First-principles data

At the DFT-r2SCAN level, Sr₆HfSe₈ [Fm3̄m, No. 225] shows an a-axis lattice thermal conductivity at 300 K (r2SCAN, phonon BTE) of 3.34 W/m-K, a lattice thermal conductivity along the b axis at 300 K (BTE, r2SCAN) of 3.34 W/m-K, a c-axis phonon thermal conductivity κph at T = 300 K (Boltzmann transport equation, r²SCAN meta-GGA) of 3.34 W/m-K, a r2SCAN BTE mean free path Λ50 at 50% thermal conductivity accumulation at 300 K of 22.9 nm, a directionally averaged lattice thermal conductivity κl at 300 K for a monoisotopic composition (Peierls–Boltzmann equation, r2SCAN) of 3.40 W/m-K and a four-phonon scattering fraction for heat-carrying modes at 300 K from the Boltzmann transport equation with r2SCAN of 8.3 %.
At the DFT-r2SCAN level, Sr₃LaMn₂O₈ [Amm2, No. 38] shows a bulk elastic modulus of 144 GPa.
According to DFT-r2SCAN, Nb₃Au(111) surface [Pm3̄n, No. 223] has a surface formation energy of 2.27 J/m².
According to r2SCAN+rVV10, the (22-1) surface of Hg2CdTe3 [Cc] has a surface formation energy of 0.34 J/m².
At the Slack's formula on r2SCAN's elastic constants level, CdGaPS [Pca2₁, No. 29] shows a κ_lat at 300 K from Slack's equation of 2.7 W/m-K.
According to r2SCAN+U+rVV10, NaMn₃Br₈ [C2/m, No. 12] has a fraction of the positive contribution to thermal expansion canceled by modes with negative Grüneisen parameters at 300 K (r2SCAN+U) of 0.00 %, a fully quasiharmonic direction-averaged coefficient of linear thermal expansion at 300 K (r²SCAN+U) of 43.7 ppm/K and an Eα² (E: Young's modulus, α: average linear CTE at 300 K from r2SCAN+U with vdW interactions) of 21.0 J/(m³ K²).
At the DFT-r2SCAN level, InAlS₂ [P3m1, No. 156] shows a calculated Kane energy EP of the lowest direct interband transition of 1.51 eV.
According to DFT-r2SCAN, Th₃Ga₄ [Immm, No. 71] has an E_f of -0.67 eV per atom.
According to r2SCAN+DMFT at 600 K with a fixed double counting, Fe5Co4 [I4/mmm] (double counting: fixed, kelvin: 600, wavelength: 250) has a PM-phase bandgap Eg in the DMFT calculation of optical spectra of 0.0 eV, a reflectance at a wavelength of 250 nm from dynamical mean-field theory of 51 %, a DMFT absorption coefficient at 250 nm of 123.8 per μm, a conductivity spectral weight from 0 to 0.5 eV in DMFT, normalised to its band-theory value of 61 %, a solar absorptivity of the planar metal surface from dynamical mean-field theory of 28 % and a visible light transmittance of a 10 nm metal film (DMFT) of 19 %.
According to DFT-r2SCAN, MnFe₂Co₃ [P4/mmm, No. 123] has a magnetic moment per atom of 2.33 μB per atom.
According to AMSET without the carriers' screening of phonons (r2SCAN's bands fitted to HSE06's, with spin-orbit coupling), ZnAlPSe [Pca21] (temperature: 900, bands: hse06, carriers: holes, doping: 19) has an AMSET-predicted Seebeck coefficient α at nh = 10¹⁹ cm⁻³ and T = 900 K of 479 uV/K, a p-type PF_max (AMSET, 900 K) of 14.5 μW/(cm K²), a (S²σ)_max for hole doping along the highest-PF axis (AMSET, T = 900 K) of 16.4 μW/(cm K²), a best-to-worst-axis S²σ ratio at 900 K from AMSET, at the hole concentration that maximises the best-axis S²σ of 1.3 and a figure of merit zT at 900 K and optimal hole doping, using an assumed value of κl of 0.72.
According to r2SCAN+rVV10, the (10-12) surface of BaMg5As4 [P-3m1] has a surface formation energy of 0.61 J/m².
At the Boltzmann equation in the hybrid HSE06, with Ti's mass set to 65.4 level, Zn₂TiON₂ [Cmc2₁, No. 36] (temperature: 300, mass of: Ti, mass: 65.4) shows a relative coherence contribution to the lattice thermal conductivity at 300 K (BTE, HSE06, mass of one element modified) of 1.04 %, a relative contribution of four-phonon processes to the scattering of heat-carrying modes at 300 K, from the HSE06 Boltzmann transport equation with the atomic mass of one element modified of 6.2 %, a median mean free path for heat conduction at 300 K from the phonon Boltzmann equation with HSE06 and a modified mass for one element of 166.2 nm, a κ_lat(300 K) along the a axis from the BTE with HSE06 force constants and mass substitution on one element of 37.32 W/m-K, a κL along b at 300 K (BTE, HSE06, one element's mass modified) of 22.91 W/m-K and a c-axis κL at 300 K (HSE06, phonon BTE, one element's mass modified) of 32.13 W/m-K.
At the PBEsol+DMFT at 600 K with no U on the anions level, sekaninaite (Fe₂Al₄Si₅O₁₈) shows a photon energy at α = 5 × 10⁴ cm⁻¹ for an insulator in DMFT of 6.2 eV, a DMFT absorption coefficient at 633 nm of 0.0 per μm, a reflectance at a wavelength of 633 nm from dynamical mean-field theory of 6 %, a calculated paramagnetic bandgap Eg in the dynamical mean-field theory optics calculation of 2.8 eV and an α_sol (200 nm insulator film, DMFT) of 0.00 %.
As measured, AlP (F-43m) has a band gap of 2.43 eV. According to DFT-r2SCAN, cubic AlP has a calculated energy band gap of 1.93 eV.
At the DFT-HSE06 level, Rb₂Sn₂O₃ [R3̄m, No. 166] shows an E_f of -1.40 eV per atom.